Relaxed structures from a DFT study of Ge on W's site at the ⟨100⟩ edge dislocation in W (Im-3m)

They can include metastable forms and reference structures, such as a clean host or a free molecule. Learned potentials proposed many of the starting structures, and made any amorphous part.

The defect in the dipole's cell (GeW587), relaxed in PBEsol with the first 380 atoms held:
588
Lattice="33.445 0 0 0.0809 31.2054 2.2307 0 0 8.9226" pbc="T T T"
W 2.45 0.112 2.232
W 15.821 0.064 2.232
W 5.795 0.27 2.232
W 12.425 0.322 2.232
W 9.115 0.389 2.233
W 24.232 1.835 2.231
W 20.968 1.888 2.232
W 27.504 1.912 2.231
W 30.802 2.045 2.232
W 17.658 2.068 2.232
W 0.664 2.185 2.232
W 3.999 2.333 2.232
W 14.274 2.309 2.232
W 7.396 2.539 2.232
W 10.779 2.627 2.232
W 22.636 4.068 2.231
W 25.859 4.076 2.231
W 19.402 4.161 2.232
W 29.096 4.163 2.231
W 16.137 4.323 2.232
W 32.348 4.284 2.231
W 2.171 4.414 2.232
W 12.809 4.541 2.233
W 5.481 4.56 2.232
W 8.957 4.834 2.232
W 21.084 6.326 2.231
W 24.266 6.288 2.231
W 27.449 6.329 2.231
W 17.896 6.437 2.232
W 30.641 6.422 2.231
W 0.392 6.541 2.232
W 14.69 6.59 2.232
W 3.595 6.667 2.232
W 11.393 6.681 2.233
W 6.807 6.814 2.232
W 22.718 8.534 2.231
W 25.854 8.534 2.232
W 19.59 8.608 2.232
W 28.993 8.598 2.231
W 16.487 8.743 2.232
W 32.126 8.707 2.232
W 1.792 8.837 2.232
W 13.454 8.913 2.232
W 4.85 8.987 2.232
W 7.802 9.185 2.233
W 10.563 9.183 2.232
W 21.205 10.814 2.231
W 24.3 10.77 2.231
W 27.401 10.803 2.231
W 18.135 10.932 2.232
W 30.495 10.9 2.231
W 0.12 11.032 2.232
W 15.109 11.109 2.232
W 3.159 11.185 2.232
W 12.132 11.34 2.232
W 6.156 11.366 2.233
W 9.147 11.52 2.232
W 31.969 13.237 2.232
W 1.557 13.392 2.232
W 13.679 13.516 2.232
W 4.576 13.559 2.232
W 7.603 13.698 2.233
W 10.657 13.694 2.232
W 33.437 15.603 2.232
W 3.022 15.76 2.233
W 6.063 15.893 2.233
W 9.124 15.944 2.233
W 12.184 15.875 2.233
W 1.46 17.969 2.232
W 4.512 18.101 2.233
W 7.584 18.179 2.233
W 10.661 18.172 2.233
W 2.935 20.306 2.233
W 6.028 20.403 2.233
W 9.13 20.437 2.233
W 1.303 22.499 2.233
W 4.436 22.608 2.233
W 7.576 22.673 2.232
W 10.712 22.672 2.233
W 2.789 24.784 2.233
W 5.981 24.877 2.233
W 9.164 24.918 2.233
W 1.082 26.922 2.233
W 4.334 27.044 2.233
W 7.571 27.131 2.233
W 10.794 27.138 2.233
W 32.765 29.021 2.232
W 2.628 29.161 2.232
W 5.926 29.295 2.233
W 12.462 29.318 2.232
W 9.198 29.371 2.233
W 30.98 31.095 2.232
W 0.782 0.036 4.463
W 4.119 0.189 4.463
W 14.101 0.205 4.463
W 7.46 0.346 4.463
W 10.766 0.388 4.463
W 22.601 1.844 4.462
W 25.863 1.861 4.462
W 19.317 1.969 4.462
W 29.15 1.976 4.462
W 32.454 2.115 4.462
W 15.971 2.182 4.463
W 2.324 2.257 4.463
W 5.684 2.424 4.463
W 12.457 2.529 4.462
W 9.075 2.605 4.463
W 21.022 4.102 4.462
W 24.245 4.059 4.462
W 27.475 4.113 4.462
W 17.77 4.238 4.462
W 30.719 4.221 4.462
W 0.532 4.348 4.462
W 14.488 4.428 4.463
W 3.808 4.481 4.462
W 7.179 4.674 4.463
W 10.594 4.912 4.462
W 22.674 6.297 4.462
W 25.855 6.3 4.462
W 19.489 6.374 4.462
W 29.042 6.37 4.462
W 16.29 6.512 4.463
W 32.237 6.48 4.462
W 1.988 6.603 4.462
W 5.187 6.731 4.463
W 13.061 6.655 4.463
W 8.479 6.904 4.462
W 24.284 8.525 4.462
W 21.151 8.563 4.462
W 27.423 8.559 4.462
W 30.56 8.65 4.462
W 18.032 8.67 4.462
W 0.24 8.77 4.463
W 14.951 8.826 4.463
W 3.329 8.908 4.463
W 11.968 9.009 4.462
W 6.335 9.067 4.464
W 9.197 9.36 4.463
W 22.75 10.782 4.462
W 25.85 10.777 4.462
W 28.95 10.845 4.462
W 19.666 10.865 4.462
W 16.614 11.014 4.463
W 32.033 10.962 4.462
W 1.644 11.107 4.463
W 13.614 11.212 4.463
W 4.661 11.273 4.463
W 7.637 11.475 4.463
W 10.658 11.481 4.463
W 30.446 13.166 4.462
W 0.043 13.313 4.463
W 15.179 13.408 4.463
W 3.068 13.475 4.463
W 6.085 13.639 4.463
W 12.176 13.619 4.463
W 9.13 13.722 4.463
W 31.923 15.524 4.463
W 1.507 15.683 4.463
W 4.54 15.831 4.463
W 13.7 15.797 4.463
W 7.59 15.933 4.464
W 10.656 15.926 4.463
W 33.387 17.894 4.463
W 2.984 18.04 4.463
W 12.194 18.133 4.463
W 6.046 18.15 4.464
W 9.123 18.187 4.464
W 1.396 20.244 4.463
W 4.48 20.361 4.463
W 7.579 20.429 4.463
W 10.68 20.424 4.464
W 2.869 22.557 4.463
W 6.007 22.647 4.463
W 9.146 22.681 4.463
W 1.193 24.726 4.463
W 4.387 24.836 4.464
W 7.574 24.906 4.463
W 10.756 24.91 4.463
W 32.898 26.858 4.463
W 2.711 26.986 4.463
W 5.955 27.093 4.463
W 9.185 27.148 4.463
W 12.408 27.104 4.463
W 0.975 29.091 4.463
W 4.28 29.231 4.463
W 14.113 29.237 4.463
W 7.566 29.345 4.463
W 10.829 29.363 4.463
W 29.31 31.017 4.463
W 32.647 31.17 4.463
W 2.45 0.112 6.693
W 15.821 0.064 6.694
W 5.795 0.27 6.694
W 12.425 0.322 6.694
W 9.115 0.389 6.694
W 24.232 1.835 6.693
W 20.968 1.888 6.693
W 27.504 1.912 6.693
W 30.802 2.045 6.693
W 17.658 2.068 6.693
W 0.664 2.185 6.693
W 3.999 2.333 6.693
W 14.274 2.309 6.694
W 7.396 2.539 6.694
W 10.779 2.627 6.694
W 22.636 4.068 6.693
W 25.859 4.076 6.693
W 19.402 4.161 6.693
W 29.096 4.163 6.693
W 16.137 4.323 6.693
W 32.348 4.284 6.693
W 2.171 4.414 6.693
W 12.809 4.541 6.694
W 5.481 4.56 6.694
W 8.957 4.834 6.694
W 21.084 6.326 6.693
W 24.266 6.288 6.693
W 27.449 6.329 6.693
W 17.896 6.437 6.693
W 30.641 6.422 6.693
W 0.392 6.541 6.693
W 14.69 6.59 6.693
W 3.595 6.667 6.693
W 11.393 6.681 6.694
W 6.807 6.814 6.693
W 22.718 8.534 6.693
W 25.854 8.534 6.693
W 19.59 8.608 6.693
W 28.993 8.598 6.693
W 16.487 8.743 6.693
W 32.126 8.707 6.693
W 1.792 8.837 6.693
W 13.454 8.913 6.693
W 4.85 8.987 6.694
W 7.802 9.185 6.694
W 10.563 9.183 6.694
W 21.205 10.814 6.693
W 24.3 10.77 6.692
W 27.401 10.803 6.693
W 18.135 10.932 6.693
W 30.495 10.9 6.693
W 0.12 11.032 6.693
W 15.109 11.109 6.693
W 3.159 11.185 6.693
W 12.132 11.34 6.693
W 6.156 11.366 6.694
W 9.147 11.52 6.694
W 31.969 13.237 6.693
W 1.557 13.392 6.693
W 13.679 13.516 6.694
W 4.576 13.559 6.694
W 7.603 13.698 6.694
W 10.657 13.694 6.694
W 33.437 15.603 6.694
W 3.022 15.76 6.694
W 6.063 15.893 6.694
W 9.124 15.944 6.694
W 12.184 15.875 6.694
W 1.46 17.969 6.694
W 4.512 18.101 6.694
W 7.584 18.179 6.694
W 10.661 18.172 6.694
W 2.935 20.306 6.694
W 6.028 20.403 6.694
W 9.13 20.437 6.694
W 1.303 22.499 6.694
W 4.436 22.608 6.694
W 7.576 22.673 6.694
W 10.712 22.672 6.694
W 2.789 24.784 6.694
W 5.981 24.877 6.694
W 9.164 24.918 6.694
W 1.082 26.922 6.694
W 4.334 27.044 6.694
W 7.571 27.131 6.694
W 10.794 27.138 6.694
W 32.765 29.021 6.693
W 2.628 29.161 6.694
W 5.926 29.295 6.694
W 12.462 29.318 6.694
W 9.198 29.371 6.694
W 30.98 31.095 6.693
W 0.782 0.036 8.924
W 4.119 0.189 8.924
W 14.101 0.205 8.925
W 7.46 0.346 8.925
W 10.766 0.388 8.925
W 22.601 1.844 8.924
W 25.863 1.861 8.924
W 19.317 1.969 8.924
W 29.15 1.976 8.924
W 32.454 2.115 8.924
W 15.971 2.182 8.924
W 2.324 2.257 8.924
W 5.684 2.424 8.925
W 12.457 2.529 8.924
W 9.075 2.605 8.925
W 21.022 4.102 8.924
W 24.245 4.059 8.924
W 27.475 4.113 8.924
W 17.77 4.238 8.924
W 30.719 4.221 8.924
W 0.532 4.348 8.924
W 14.488 4.428 8.925
W 3.808 4.481 8.924
W 7.179 4.674 8.924
W 10.594 4.912 8.924
W 22.674 6.297 8.924
W 25.855 6.3 8.924
W 19.489 6.374 8.924
W 29.042 6.37 8.923
W 16.29 6.512 8.924
W 32.237 6.48 8.924
W 1.988 6.603 8.924
W 5.187 6.731 8.925
W 13.061 6.655 8.925
W 8.479 6.904 8.924
W 24.284 8.525 8.924
W 21.151 8.563 8.924
W 27.423 8.559 8.924
W 30.56 8.65 8.924
W 18.032 8.67 8.924
W 0.24 8.77 8.924
W 14.951 8.826 8.924
W 3.329 8.908 8.924
W 11.968 9.009 8.924
W 6.335 9.067 8.925
W 9.196 9.36 8.925
W 22.75 10.782 8.924
W 25.85 10.777 8.924
W 28.95 10.845 8.924
W 19.666 10.865 8.924
W 16.614 11.014 8.925
W 32.033 10.962 8.924
W 1.644 11.107 8.925
W 13.614 11.212 8.924
W 4.661 11.273 8.925
W 7.637 11.475 8.925
W 10.658 11.481 8.925
W 30.446 13.166 8.924
W 0.043 13.313 8.925
W 15.179 13.408 8.924
W 3.068 13.475 8.924
W 6.085 13.639 8.925
W 12.176 13.619 8.925
W 9.13 13.722 8.925
W 31.923 15.524 8.924
W 1.507 15.683 8.924
W 4.54 15.831 8.924
W 13.7 15.797 8.924
W 7.59 15.933 8.924
W 10.656 15.926 8.924
W 33.387 17.894 8.923
W 2.984 18.04 8.924
W 12.194 18.133 8.924
W 6.046 18.15 8.924
W 9.123 18.187 8.924
W 1.396 20.244 8.924
W 4.48 20.361 8.924
W 7.579 20.429 8.924
W 10.68 20.424 8.924
W 2.869 22.557 8.924
W 6.007 22.647 8.924
W 9.146 22.681 8.924
W 1.193 24.726 8.924
W 4.387 24.836 8.924
W 7.574 24.906 8.924
W 10.756 24.91 8.924
W 32.898 26.858 8.924
W 2.711 26.986 8.924
W 5.955 27.093 8.924
W 9.185 27.148 8.924
W 12.408 27.104 8.924
W 0.975 29.091 8.924
W 4.28 29.231 8.924
W 14.113 29.237 8.924
W 7.566 29.345 8.924
W 10.829 29.363 8.924
W 29.31 31.017 8.923
W 32.647 31.17 8.924
W 22.77 13.033 2.231
W 25.848 13.029 2.231
W 19.71 13.131 2.232
W 28.917 13.109 2.231
W 16.682 13.304 2.232
W 21.245 15.324 2.231
W 24.309 15.26 2.231
W 27.368 15.319 2.231
W 18.217 15.498 2.232
W 30.407 15.451 2.231
W 15.207 15.702 2.232
W 22.772 17.497 2.231
W 25.818 17.522 2.231
W 19.751 17.682 2.231
W 28.843 17.658 2.231
W 31.867 17.818 2.232
W 16.75 17.901 2.232
W 13.721 18.074 2.232
W 24.258 19.69 2.23
W 21.307 19.841 2.231
W 27.244 19.87 2.231
W 30.255 20.028 2.232
W 18.329 20.097 2.231
W 33.304 20.175 2.232
W 15.3 20.277 2.232
W 12.227 20.394 2.232
Ge 22.831 22.048 2.231
W 25.526 22.054 2.23
W 28.539 22.226 2.232
W 20.047 22.287 2.231
W 31.625 22.37 2.232
W 16.972 22.462 2.231
W 13.848 22.599 2.232
W 26.617 24.397 2.232
W 29.831 24.537 2.232
W 18.755 24.61 2.231
W 22.094 24.564 2.231
W 33.036 24.664 2.232
W 15.543 24.768 2.232
W 12.348 24.88 2.232
W 24.513 26.366 2.231
W 20.643 26.646 2.231
W 27.958 26.648 2.232
W 31.259 26.79 2.232
W 17.307 26.879 2.232
W 14.033 27.043 2.232
W 22.657 28.578 2.231
W 26.042 28.676 2.231
W 19.155 28.894 2.231
W 29.435 28.875 2.232
W 15.774 29.136 2.232
W 24.316 30.817 2.231
W 21.006 30.882 2.232
W 27.636 30.939 2.231
W 17.611 31.139 2.232
W 24.164 21.89 4.44
W 24.309 13.019 4.461
W 21.236 13.07 4.462
W 27.385 13.059 4.462
W 18.191 13.209 4.463
W 22.775 15.275 4.463
W 25.841 15.278 4.46
W 19.727 15.402 4.46
W 28.889 15.381 4.462
W 16.713 15.603 4.463
W 24.3 17.481 4.464
W 21.25 17.571 4.465
W 27.336 17.584 4.459
W 30.355 17.739 4.462
W 18.251 17.797 4.46
W 15.239 17.996 4.462
W 22.767 19.694 4.469
W 25.767 19.759 4.464
W 28.752 19.945 4.46
W 19.814 19.983 4.463
W 31.778 20.102 4.462
W 16.818 20.195 4.459
W 13.765 20.343 4.462
W 21.466 22.151 4.469
W 27.054 22.152 4.456
W 30.086 22.299 4.461
W 18.491 22.378 4.458
W 33.185 22.436 4.463
W 15.406 22.537 4.461
W 12.281 22.644 4.462
W 24.985 24.323 4.485
W 20.392 24.536 4.464
W 28.242 24.474 4.461
W 31.441 24.601 4.463
W 17.15 24.692 4.461
W 13.945 24.833 4.462
W 22.85 26.285 4.455
W 26.273 26.545 4.464
W 29.624 26.725 4.462
W 18.956 26.769 4.463
W 15.667 26.966 4.462
W 24.36 28.6 4.46
W 20.975 28.67 4.459
W 27.754 28.788 4.462
W 17.465 29.021 4.464
W 31.107 28.95 4.462
W 22.663 30.817 4.462
W 25.971 30.864 4.463
W 19.33 31.001 4.463
W 22.771 13.032 6.692
W 25.848 13.03 6.693
W 19.71 13.131 6.693
W 28.918 13.107 6.693
W 16.682 13.303 6.693
W 21.246 15.327 6.692
W 24.307 15.262 6.692
W 27.366 15.322 6.692
W 18.218 15.499 6.693
W 30.406 15.451 6.693
W 15.209 15.702 6.693
W 22.773 17.513 6.692
W 25.824 17.518 6.692
W 19.745 17.68 6.692
W 28.846 17.658 6.693
W 31.868 17.818 6.693
W 16.746 17.902 6.693
W 13.72 18.073 6.693
W 24.279 19.694 6.692
W 21.284 19.84 6.693
W 27.257 19.854 6.692
W 30.26 20.026 6.693
W 18.321 20.096 6.693
W 33.305 20.175 6.694
W 15.297 20.276 6.693
W 12.226 20.394 6.693
W 22.844 21.965 6.692
W 25.603 22.03 6.692
W 28.563 22.223 6.693
W 19.971 22.29 6.693
W 31.63 22.368 6.693
W 16.949 22.462 6.693
W 13.844 22.599 6.693
W 26.625 24.393 6.693
W 22.057 24.503 6.692
W 29.832 24.537 6.693
W 18.754 24.612 6.693
W 33.036 24.664 6.694
W 15.542 24.768 6.693
W 12.348 24.88 6.694
W 24.473 26.381 6.692
W 20.649 26.65 6.693
W 27.959 26.65 6.693
W 31.26 26.791 6.694
W 17.301 26.88 6.693
W 14.031 27.045 6.693
W 22.654 28.58 6.693
W 26.038 28.672 6.693
W 19.167 28.89 6.693
W 29.436 28.875 6.693
W 15.775 29.137 6.693
W 24.315 30.817 6.693
W 21.007 30.881 6.693
W 27.636 30.938 6.693
W 17.611 31.139 6.693
W 24.309 13.019 8.923
W 21.236 13.071 8.924
W 27.384 13.06 8.923
W 18.191 13.209 8.923
W 22.775 15.275 8.922
W 25.841 15.278 8.925
W 19.727 15.403 8.925
W 28.889 15.381 8.923
W 16.713 15.603 8.923
W 24.3 17.482 8.921
W 21.251 17.571 8.92
W 27.335 17.583 8.925
W 30.355 17.739 8.924
W 18.251 17.797 8.925
W 15.239 17.996 8.925
W 22.767 19.695 8.916
W 25.767 19.76 8.921
W 28.752 19.945 8.926
W 19.814 19.983 8.922
W 31.778 20.102 8.924
W 16.818 20.194 8.926
W 13.766 20.343 8.924
W 24.164 21.891 8.944
W 21.466 22.15 8.917
W 27.054 22.152 8.928
W 30.086 22.299 8.925
W 18.492 22.379 8.928
W 33.186 22.436 8.925
W 15.406 22.537 8.926
W 12.281 22.644 8.924
W 24.986 24.324 8.902
W 20.393 24.536 8.921
W 28.242 24.474 8.924
W 31.441 24.601 8.924
W 17.15 24.692 8.925
W 13.945 24.833 8.924
W 22.85 26.285 8.932
W 26.273 26.545 8.922
W 29.624 26.725 8.924
W 18.956 26.769 8.922
W 15.667 26.966 8.924
W 24.36 28.6 8.925
W 20.975 28.67 8.929
W 27.754 28.788 8.924
W 17.465 29.021 8.922
W 31.107 28.951 8.924
W 22.664 30.817 8.923
W 25.971 30.864 8.923
W 19.33 31.001 8.923
